Computed values

With HSE06, we obtain for CaMg (space group Pm-3m, #221) (using the CaZn cell parameters) a computed band-gap energy of 0.00 eV.

With r2SCAN, we obtain for L12 Pd3Ag (-2.25% equibiaxial strain in (001)) a calculated density of 11.66 g cm⁻³, a nearest-neighbor distance averaged over all atoms of 2.731 angstrom, a shortest Ag nearest-neighbour distance of 2.731 angstrom, a longest Ag bond length in the first coordination shell of 2.808 angstrom and a (001) out-of-plane strain of 3.151 %.

Calculations on dicobalt silicide (Co2Si) (space group P-62m, #189) with PBEsol yield an electronic DOS in a window of about ±0.2 eV centered on the Fermi energy of 0.896 states/eV per atom, a spin polarization near the Fermi level of -47.69 % and a largest local magnetic moment (spin contribution) of 1.074 μ_B.

With PBEsol, we obtain for Mg5Y (space group Cmmm) (+2.4% shear strain between [001] and [100]) a lowest q = 0 optical phonon frequency ν_opt (minus sign if imaginary) of 138.9 1/cm.

Calculations on MgZn4SSe4 (space group R3m, #160) with r2SCAN yield a calculated density of 4.627 g cm⁻³, a nearest-neighbor distance averaged over all atoms of 2.428 angstrom, a cell parameter a of 4.001 angstrom, a c lattice constant of 49.23 angstrom and an average of the 4 shortest interatomic distances from the Mg site of 2.525 angstrom.

Calculations on CaPbC4N4S4 (space group C2) with DD-r2SCANH yield a computed smallest valence-to-conduction band gap at the same k-point of 4.878 eV.

With PET-OMat-S (machine-learned potential), we obtain for In5AlP6 (space group P-4m2) a bulk elastic modulus of 62 GPa.

Calculations on Li2TiCl6 (space group R-3, #148) with LDA yield a hole effective mass (harmonic mean over directions) of 1.491 m_0.

Calculations on B5P3AsSb (space group R3m, #160) ([1-100]–[0001] shear strain: +1.8%) with PBE0 yield a computed smallest valence-to-conduction band gap at the same k-point of 3.170 eV, an energy difference ΔE with respect to the unstrained lattice of 1.699 meV per atom and a σ_shear of 2.283 GPa.

With r2SCAN, we obtain for ordered Ge0.75Sn0.25 (space group R-3m, #166) a formation energy per atom of 0.05 eV atom⁻¹.

With rev-vdW-DF2, we obtain for TlZnInI2Br4 (space group C2, #5) a transverse elastic wave velocity in the polycrystal of 1.075 km/s and a θ_D from elastic constants of 109.9 K.

With r2SCAN, we obtain for MgHf4InN2 (space group P-6m2, #187) (using the MgTi4InN2 cell parameters) an electronic DOS in a window of about ±0.2 eV centered on the Fermi energy of 0.361 states/eV per atom.

With r2SCAN, we obtain for Ba4SbCl5 (space group Immm) (on the lattice of Ba4AsCl5) (remark: without LO-TO splitting) a highest optical phonon frequency at Γ of 189 1/cm.

Calculations on MoPdGa (space group P-6m2) with PET-OMat-S (machine-learned potential) yield a volume per atom of 15.3 Å³/atom.

With PET-MAD-S 1.6 (machine-learned potential), we obtain for Ba4Pt4Zn3Cd (space group Imm2, #44) a bulk elastic modulus of 55 GPa.

With r2SCAN, we obtain for MgLu2GeO6 (space group R3, #146) (-1.2% equibiaxial strain in (0001)) a volume per atom of 10.9 Å³/atom.